Simulation summary

DFT-PBEsol predicts that the band of the O-H stretch of OH bonded to Si (one mode per cell) at the reacting site before the step Hf-O-H* + ZrCl4 → Hf-O-ZrCl3* + HCl (earlier: HfCl4 binds at O-H and loses Cl as HCl, then H2O replaces the grafted group's Cl with OH, releasing HCl (three times)) on Q³ α-cristobalite SiO₂(101) surface (4.9 SiOH nm⁻²) (1.6 nm² per periodic cell) (remark: not checked against measurements; rough, from few k-points) has an absolute IR intensity A per cell (E ∥ surface, both directions summed) of 200 km/mol.